compound	space group	case	method	result
HfMoGe2	R-3m	-	DFT (PBEsol)	lowest optical phonon at the zone centre (negative if imaginary) 102.6 cm⁻¹
Nb-Ni compound Nb5Ni	Cmmm, no. 65	ε_biax = -2% in the (001) plane	r2SCAN meta-GGA	lowest optical phonon at the zone centre (negative if imaginary) 92.24 cm⁻¹
AgBSe2	Cc	-	r2SCAN meta-GGA	lowest optical phonon at the zone centre (negative if imaginary) 28.88 cm⁻¹
BS	Fmm2	-	r2SCAN+D3(BJ)	lowest optical phonon at the zone centre (negative if imaginary) 199.7 cm⁻¹
KLiWO4	I-4	-	DFT (PBEsol)	lowest optical phonon at the zone centre (negative if imaginary) 93.91 cm⁻¹; mean electronic relative permittivity 2.631; long-wavelength refractive index (mean over directions) 1.622; birefringence (extraordinary less ordinary index) 0.010
Nb2CrMn	Fm-3m	+2% uniaxial strain along [001], other dimensions held	PET-OMat-S (machine-learned potential)	lowest optical phonon at the zone centre (negative if imaginary) 209.7 cm⁻¹
Y-Co-Zn compound Y3Co2Zn	P4/mmm, no. 123	-	HISS	lowest optical phonon at the zone centre (negative if imaginary) 83.72 cm⁻¹
Nb2Re3	C2/m	-	r2SCAN meta-GGA	lowest optical phonon at the zone centre (negative if imaginary) 111.0 cm⁻¹
Nb-Rh compound NbRh	P4/mmm, no. 123	ε_biax = -0.8% in the (100) plane	r2SCAN meta-GGA	lowest optical phonon at the zone centre (negative if imaginary) 156.5 cm⁻¹
Ge1 Si3	P3m1, no. 156	-	GFN1-xTB (tight binding)	lowest optical phonon at the zone centre (negative if imaginary) 44.47 cm⁻¹
lanthanum lutetium scandium oxide La6LuScO2	Fm-3m, no. 225	(001) plane strained biaxially by +1%, remaining dimensions unchanged	HSE06 hybrid DFT	lowest optical phonon at the zone centre (negative if imaginary) 46.89 cm⁻¹
Cu1 O1 Se1 Y1	P4/nmm, no. 129	-	HSE06 hybrid DFT	lowest optical phonon at the zone centre (negative if imaginary) 53.70 cm⁻¹